First-principles data

## Mg₂La₂Pd (space group No. 139), -1.5% (001) biaxial strain
HSEsol results
lowest zone-center optical phonon frequency (negative if imaginary): 52.67 cm⁻¹

## Fe₂AlSi (space group No. 123), -3.6% equibiaxial strain in (100), other strain components zero
MACE-MPA-0 (machine-learned potential) results
lowest zone-center optical phonon frequency (negative if imaginary): 243.0 cm⁻¹

## 1T-SnSe2 (space group P-3m1)
PET-OMat-S+D3(BJ) (machine-learned potential) results
lowest zone-center optical phonon frequency (negative if imaginary): 118.5 cm⁻¹

## Y₂ZrN₃ (space group No. 139)
HISS results
lowest zone-center optical phonon frequency (negative if imaginary): 173.7 cm⁻¹